Computed values

- cleavage of HCOOH* into CHOH* and O* on the (0001) face of ruthenium predosed with 3.1 Me-amd per square nanometre, 1.59 nm² cell, Me-amd: N,N'-dimethylacetamidinate: r2SCAN+rVV10//rev-vdW-DF2 (remark: not checked against measurements; an adsorbed state may be short-lived) reaction energy for separately adsorbed reactants and products -0.87 eV
- the reaction CH3CH2I* → CH3CHI* + H* on Rh(111) precovered with 9.9 F per nm², 1.01 nm² cell: RPBE//rev-vdW-DF2 (remark: not checked against measurements; an adsorbed state may be short-lived) reaction energy for separately adsorbed reactants and products 0.81 eV
- bare 4H-SiC(11-20) surface, etch step SF4(g) → F (on 1 Si) + SF3 (on 1 C) (SF4 breaking its S-F bond), 1.07 nm² cell: rev-vdW-DF2//r2SCAN+rVV10 (remark: not checked against measurements) ΔE from the separated reactants to the product -2.66 eV
- otherwise bare GaAs(110), reaction Al(CH3)2* → AlCH3* + CH3* (decomposition of an adsorbed fragment; the group's CH3 moves to a surface Ga atom that is bonded to its site, and its Al atom bonds to a surface As atom that is two bonds from its site) at two bonded surface atoms (Ga-CH3 and As-Al(CH3)2), 1.35 nm² cell: r2SCAN+rVV10 (remark: not checked against measurements; the initial surface has a lower form; the surface rearranged as it relaxed) Δ_rE 0.24 eV, reaction energy to the product, at the best site found 0.18 eV